First-principles data

At the LC-ωPBE-D3(BJ)/SMD//B3LYP-D4 level, aqueous-phase Ga–O bond scission by HF + H3O⁺ in the Ga2O3 model cluster Ga(OH)2(H2O)-OGa(OH)2(H2O) (3 further explicit waters, etchant at 1 mol/L, its parts already together, a path on which the metal first binds the new group) (remark: this method missed its lab check; the metal has fewer neighbors than in many solids, so may react far more easily than its film; the metal may hold too few waters; ωB97M-V's barriers on metals are below measured ones; forms with a further bridge, which can be much lower, were left out) shows a free energy of activation ΔG_act (25 °C, max. rise from reactants or any prior minimum) of 49.4 kJ mol⁻¹ and a log10 of the Eyring rate constant per bond (s⁻¹) at 25 °C and 1 M preassociated etchant of 4.1.

At the ωB97M-V/C-PCM//B3LYP-D4 level, aqueous Ga-P scission with HCl as the etching species (Ga(OH)2(H2O)-PH2 cluster for GaP) (3 further explicit waters, etchant at 1 mol/L, its parts already together, a path on which the metal first binds the new group) (remark: this method missed its lab check; the metal has fewer neighbors than in many solids, so may react far more easily than its film; the metal may hold too few waters; ωB97M-V's barriers on metals are below measured ones) shows a free energy of activation ΔG_act (25 °C, max. rise from reactants or any prior minimum) of 72.7 kJ mol⁻¹ and a log10 of the Eyring rate constant per bond (s⁻¹) at 25 °C and 1 M preassociated etchant of 0.1.

According to ωB97M-V/SMD//B3LYP-D4, the aqueous cleavage of the Sn-O bond of Sn(OH)3-OGa(OH)2(H2O) (a cluster model of an oxide of In, Ga, Zn or Sn, such as IGZO or ITO) by water (3 further explicit waters, in pure water, hydrolysis) (remark: this method missed its lab check; the metal has fewer neighbors than in many solids, so may react far more easily than its film; the metal may hold too few waters; ωB97M-V's barriers on metals are below measured ones; forms with a further bridge, which can be much lower, were left out) has a free energy of activation ΔG_act (25 °C, max. rise from reactants or any prior minimum) of 45.7 kJ mol⁻¹ and a per-bond log10 TST rate (rate in s⁻¹) in water alone at T = 25 °C of 4.8.

At the ωB97M-V/SMD//B3LYP-D4 level, ethylenediamine-assisted hydrolysis of the Si–N bond in the silicon nitride cluster model Si(NH2)2(OH)-NHSiH3 in aqueous solution (3 further explicit waters, etchant at 1 mol/L, associative path) (remark: this method missed its lab check; ωB97M-V's Si-N barriers are far below those from measured etch rates) shows a free energy of activation ΔG_act (25 °C, max. rise from reactants or any prior minimum) of 65.7 kJ mol⁻¹, a log10 of the pseudo-first-order Eyring rate constant per bond in s⁻¹ at 25 °C and 1 mol/L etchant of 1.3 and a dilute-limit log k at 25 °C (k = second-order Eyring rate constant per bond in M⁻¹ s⁻¹) of 1.3.

According to ωB97M-V/SMD//B3LYP-D4, Si–Si bond scission by aqueous HF2⁻ in SiH(GeH3)(SiH3)-SiH3 (SiGe cluster model) (3 further explicit waters, etchant at 1 mol/L, an alternative to the lowest path found, direct path with no adduct) (remark: this method missed its lab check) has a free energy of activation ΔG_act (25 °C, max. rise from reactants or any prior minimum) of 133.1 kJ mol⁻¹.

At the LC-ωPBE-D3(BJ)/SMD//B3LYP-D4 level, Si–Si oxidation by HO2⁻(aq) in silicon modeled as the SiH2F-SiH3 cluster (3 further explicit waters, etchant at 1 mol/L, an alternative to the lowest path found, multistep oxidation) (remark: this method missed its lab check; rough, as a constrained structure stands in for a saddle) shows a free energy of activation ΔG_act (25 °C, max. rise from reactants or any prior minimum) of 52.2 kJ mol⁻¹.

At the r2SCAN-D4/SMD//B3LYP-D4 level, HF2⁻-mediated Ge–Si bond scission in the SiGe model cluster GeH(SiH3)2-SiH3 in water (3 further explicit waters, etchant at 1 mol/L, direct path with no adduct) (remark: this method missed its lab check; ωB97M-V's barriers for Ge and SiGe are far above those from measured etch rates) shows a free energy of activation ΔG_act (25 °C, max. rise from reactants or any prior minimum) of 165.4 kJ mol⁻¹ and a log10 of the pseudo-first-order Eyring rate constant per bond in s⁻¹ at 25 °C and 1 mol/L etchant of -16.2.

At the ωB97M-V/SMD//B3LYP-D4 level, the breaking of the Ta-O bond in a cluster model of Ta2O5, TaO(OH)2-OTaO(OH)2, by aqueous H2O2 along a pathway that preserves the latter's O-O bond (3 further explicit waters, etchant at 1 mol/L, a path on which the metal first binds the new group) (remark: this method missed its lab check; the metal has fewer neighbors than in many solids, so may react far more easily than its film; the metal may hold too few waters; ωB97M-V's barriers on metals are below measured ones; forms with a further bridge, which can be much lower, were left out) shows a free energy of activation ΔG_act (25 °C, max. rise from reactants or any prior minimum) of 62.0 kJ mol⁻¹ and a log10 of the pseudo-first-order Eyring rate constant per bond in s⁻¹ at 25 °C and 1 mol/L etchant of 1.9.

At the LC-ωPBE-D3(BJ)/SMD//B3LYP-D4 level, OH⁻-mediated Ga–P bond scission in the GaP model cluster Ga(OH)2(H2O)-PH2 in water (no further explicit waters, etchant at 1 mol/L, an alternative to the lowest path found, hydrolysis) (remark: this method missed its lab check; the metal has fewer neighbors than in many solids, so may react far more easily than its film; the metal may hold too few waters; with so few waters the separated reactants lie too high, so the etchant seems too reactive; ωB97M-V's barriers on metals are below measured ones) shows a free energy of activation ΔG_act (25 °C, max. rise from reactants or any prior minimum) of 112.8 kJ mol⁻¹.

According to r2SCAN-D4/SMD//B3LYP-D4, rupture of the Ge–Si linkage of Ge(SiH3)(OH)2-SiH3 (a molecular model of SiGe) on attack by HF together with HCl in water (3 further explicit waters, etchant at 1 mol/L, its parts already together, an alternative to the lowest path found, direct path with no adduct) (remark: this method missed its lab check; ωB97M-V's barriers for Ge and SiGe are far above those from measured etch rates) has a free energy of activation ΔG_act (25 °C, max. rise from reactants or any prior minimum) of 135.2 kJ mol⁻¹.

At the ωB97M-V/SMD//B3LYP-D4 level, water attack on the SiN_x model cluster Si(NHSiH3)2(OH)-NHSiH3 in the aqueous phase with rupture of the Si–N bond (3 further explicit waters, in pure water, an alternative to the lowest path found, associative path) (remark: this method missed its lab check; ωB97M-V's Si-N barriers are far below those from measured etch rates) shows a free energy of activation ΔG_act (25 °C, max. rise from reactants or any prior minimum) of 108.0 kJ mol⁻¹.

According to LC-ωPBE-D3(BJ)/SMD//B3LYP-D4, water attack on the SiN_x model cluster SiF3-NHSiH3 in the aqueous phase with rupture of the Si–N bond (3 further explicit waters, in pure water, associative path) (remark: this method missed its lab check; ωB97M-V's Si-N barriers are far below those from measured etch rates) has a free energy of activation ΔG_act (25 °C, max. rise from reactants or any prior minimum) of 29.0 kJ mol⁻¹ and a per-bond log10 TST rate (rate in s⁻¹) in water alone at T = 25 °C of 7.7.

At the ωB97M-V/C-PCM//B3LYP-D4 level, the aqueous oxidation of the Si-H bond of Si(OSiH3)3-H (a cluster model of silicon's native oxide) by peracetic acid (3 further explicit waters, etchant at 1 mol/L, multistep oxidation) (remark: this method missed its lab check) shows a free energy of activation ΔG_act (25 °C, max. rise from reactants or any prior minimum) of 121.6 kJ mol⁻¹ and a log10 of the pseudo-first-order Eyring rate constant per bond in s⁻¹ at 25 °C and 1 mol/L etchant of -8.5.

According to r2SCAN-D4/SMD//B3LYP-D4, the reaction of the SiO2 model cluster Si(OH)F2-OSiH3 with OH⁻ and N(CH3)4⁺ in water that breaks the Si–O bond (3 further explicit waters, etchant at 1 mol/L, its parts already together, an alternative to the lowest path found, associative path) (remark: this method missed its lab check) has a free energy of activation ΔG_act (25 °C, max. rise from reactants or any prior minimum) of 49.7 kJ mol⁻¹.

At the LC-ωPBE-D3(BJ)/SMD//B3LYP-D4 level, aqueous-phase Mo–O bond scission in the MoO3 cluster model MoO2(OH)-OMoO2OH by HO2⁻ without O–O cleavage in the anion (3 further explicit waters, etchant at 1 mol/L, a path on which the metal first binds the new group) (remark: this method missed its lab check; the vibrations don't confirm a saddle; the metal has fewer neighbors than in many solids, so may react far more easily than its film; the metal may hold too few waters; ωB97M-V's barriers on metals are below measured ones; forms with a further bridge, which can be much lower, were left out) shows a free energy of activation ΔG_act (25 °C, max. rise from reactants or any prior minimum) of 53.0 kJ mol⁻¹ and a log10 of the pseudo-first-order Eyring rate constant per bond in s⁻¹ at 25 °C and 1 mol/L etchant of 3.5.

According to ωB97M-V/C-PCM//B3LYP-D4, the reaction of H2O2 with SiH2-Si in aqueous solution (Si-Si bond oxidation, (100)-like edge of a Si10 cage cluster capped with H) (3 further explicit waters, etchant at 1 mol/L, multistep oxidation) (remark: this method missed its lab check; a lower path may exist) has a free energy of activation ΔG_act (25 °C, max. rise from reactants or any prior minimum) of 142.0 kJ mol⁻¹ and a log10 of the pseudo-first-order Eyring rate constant per bond in s⁻¹ at 25 °C and 1 mol/L etchant of -12.1.

According to LC-ωPBE-D3(BJ)/SMD//B3LYP-D4, the aqueous cleavage of the Si-B bond of SiH2(OH)-BH3⁻ (a cluster model of boron-doped silicon) by F⁻ (3 further explicit waters, etchant at 1 mol/L, direct path with no adduct) (remark: this method missed its lab check; continuum solvation is poor at so high a charge) has a free energy of activation ΔG_act (25 °C, max. rise from reactants or any prior minimum) of 157.3 kJ mol⁻¹ and a log10 of the pseudo-first-order Eyring rate constant per bond in s⁻¹ at 25 °C and 1 mol/L etchant of -14.8.

According to r2SCAN-D4/SMD//B3LYP-D4, the aqueous cleavage of the Sn-O bond of Sn(OH)3-OGa(OH)2(H2O) (a cluster model of an oxide of In, Ga, Zn or Sn, such as IGZO or ITO) by HCl (3 further explicit waters, etchant at 1 mol/L, its parts already together, a path on which the metal first binds the new group) (remark: this method missed its lab check; the metal has fewer neighbors than in many solids, so may react far more easily than its film; the metal may hold too few waters; ωB97M-V's barriers on metals are below measured ones; forms with a further bridge, which can be much lower, were left out) has a free energy of activation ΔG_act (25 °C, max. rise from reactants or any prior minimum) of 47.4 kJ mol⁻¹ and a log10 of the Eyring rate constant per bond (s⁻¹) at 25 °C and 1 M preassociated etchant of 4.5.

At the ωB97M-V/C-PCM//B3LYP-D4 level, HF2⁻ attack on Si(GeH3)(SiH3)2–H (molecular model of SiGe) in water with rupture of the Si–H bond (3 further explicit waters, etchant at 1 mol/L, direct path with no adduct) (remark: this method missed its lab check) shows a free energy of activation ΔG_act (25 °C, max. rise from reactants or any prior minimum) of 97.9 kJ mol⁻¹ and a log10 of the pseudo-first-order Eyring rate constant per bond in s⁻¹ at 25 °C and 1 mol/L etchant of -4.4.

According to ωB97M-V/SMD//B3LYP-D4, the aqueous cleavage of the Ge-O bond of GeF3-OGe(OH)3 (a cluster model of GeO2) by H2O2 (keeping its O-O bond) (3 further explicit waters, etchant at 1 mol/L, an alternative to the lowest path found, associative path) (remark: this method missed its lab check; rough, as a constrained structure stands in for a saddle) has a free energy of activation ΔG_act (25 °C, max. rise from reactants or any prior minimum) of 46.6 kJ mol⁻¹.

According to ωB97M-V/C-PCM//B3LYP-D4, the wet-etch step in which aqueous F⁻ breaks the Si-Cl bond of Si(SiH3)3-Cl (a model cluster for silicon previously etched with a halogen) (6 further explicit waters, etchant at 1 mol/L, associative path) (remark: this method missed its lab check; rough, as its top isn't a saddle) has a free energy of activation ΔG_act (25 °C, max. rise from reactants or any prior minimum) of 38.3 kJ mol⁻¹ and a log10 of the pseudo-first-order Eyring rate constant per bond in s⁻¹ at 25 °C and 1 mol/L etchant of 6.1.

According to ωB97M-V/SMD//B3LYP-D4, hydrolytic cleavage of the silicon–oxygen bond of the low-k organosilicate model compound Si(CH3)(OH)2-OSi(OH)3 by H3O⁺ in aqueous acid (3 further explicit waters, etchant at 1 mol/L, an alternative to the lowest path found, direct path with no adduct) (remark: this method missed its lab check; probably too high, as the hydronium must stay beside the bond) has a free energy of activation ΔG_act (25 °C, max. rise from reactants or any prior minimum) of 98.3 kJ mol⁻¹.

According to ωB97M-V/SMD//B3LYP-D4, the Si-N bond-breaking reaction in wet etching of silicon nitride (modeled as a Si(NH2)2(OH)-NHSiH3 cluster) by aqueous OH⁻ with N(CH3)4⁺ (3 further explicit waters, etchant at 1 mol/L, its parts already together, associative path) (remark: this method missed its lab check; ωB97M-V's Si-N barriers are far below those from measured etch rates) has a free energy of activation ΔG_act (25 °C, max. rise from reactants or any prior minimum) of 58.6 kJ mol⁻¹ and a log10 of the Eyring rate constant per bond (s⁻¹) at 25 °C and 1 M preassociated etchant of 2.5.

According to r2SCAN-D4/SMD//B3LYP-D4, the aqueous cleavage of the Ge-O bond of Ge(OH)3-OGe(OH)3 (a cluster model of GeO2) by H2SO4 (3 further explicit waters, etchant at 1 mol/L, its parts already together, an alternative to the lowest path found, associative path) (remark: this method missed its lab check) has a free energy of activation ΔG_act (25 °C, max. rise from reactants or any prior minimum) of 28.3 kJ mol⁻¹.